dried amorphous SiO2, with strained, exposed Si and 1.4 free OH per nm², O atom (bonded to C and Si, and to Si of the surface) of intact adsorbed SiPh(OMe)3, coverage 0.69 per nm²
functional: r2SCAN+rVV10
remark: one small patch, and a learned potential made the glass; the surface is metastable, as it has a lower form; at best metastable, as a reacted form is lower
d(O–C): 1.48 angstrom
d(O–Si): 1.73 angstrom
adsorbate–surface O–Si bond length: 1.83 angstrom
height relative to the topmost heavy atom of the surface before adsorption: 0.2 angstrom